GaAl3P4 [P-43m], Zn on Al's site, an ordered alloy; r2SCAN (remark: this charge state isn't settled); shortest Zn–P bond length, q = 0 2.33 Å; zinc displacement from the lattice site in the 0 charge state 0.14 Å